DFT results

Calculations on dicobalt hexacarbonyl tert-butylacetylene adsorbed on amorphous SiO2 with 4.1 Si-CH3 per nm² (molecular adsorption, coverage 0.69 nm⁻²) with r2SCAN+rVV10 (remark: one small patch, and a learned potential made the glass) yield a substrate deformation energy E<sub>def</sub>,sub of 0.02 eV, an adsorbate distortion energy of 0.01 eV, an interaction energy of adsorbate and substrate frozen in their adsorbed geometries of -0.72 eV and a nonlocal dispersion component of E<sub>ads</sub> of -0.51 eV.